Calculated properties

## low-quartz SiO2(0001) with 9.7 geminal silanols per square nanometre, in which 6.3 OH per square nanometre have been exchanged for Cl, one impact of a neutral 50 eV Ar atom, along the surface normal, aiming point 0.1 Å from the uppermost Si atom, trajectory missing Cl 2.7 Å above the top by 1.97 Å and H 1.7 Å above the top by 1.32 Å, 0 K slab
r2SCAN+rVV10 on r2SCAN geometries results
remark: not checked against measurements; a longer run might end differently; one trajectory, not a mean
post-impact energy of the relaxed slab and all species leaving it, kinetic energy excluded, with respect to the original slab and the isolated projectile: 3.58 eV

## bare Mo(110), band of the antisymmetric Ru-C stretch of CH2 bonded to C and Ru (2 modes per cell) at the reacting site after the step Ru(dmbd)(CO)3 → Ru(dmbd)(CO)2* + CO* (dmbd = 2,3-dimethylbutadiene), 1.1 nm² cell
r2SCAN+rVV10 results
remark: the product may have lower forms
average interatomic distance in the bonds that stretch: 2.224 Å
axial component of the bond's Cartesian interatomic force constant: 3.7 eV/Å²
contribution of the assigned motion to the band: 20 %

## subsurface interstitial F under the Si-terminated PtSi(011) surface, axes b < a < c, 1.3 F atoms/nm², most stable site up to 2.37 Å deep
rev-vdW-DF2 results
remark: this method missed its lab check on pure metals
solution energy E_sol of F relative to HF(g) − ½ H2(g) (E_sol < 0 exothermic): 1.41 eV
energy with respect to surface-adsorbed F: 3.22 eV

## amorphous gallium-zinc oxide (1:5 Ga:Zn), Zn atom (bonded to 4 O; 3.53 Å from the defect) at an O vacancy holding one H (charge +1; as H on metal; the missing O was bonded to 1 Ga and 2 Zn; nearest metals Ga at 1.8 Å, Zn at 1.9 Å, Zn at 2.4 Å, Zn at 3.3 Å and Zn at 3.6 Å)
HSE06 on r2SCAN geometries results
remark: such values missed their lab check; a learned potential made the glass
⁶⁷Zn quadrupole coupling C_Q (eQV_zz/h): -23.7 MHz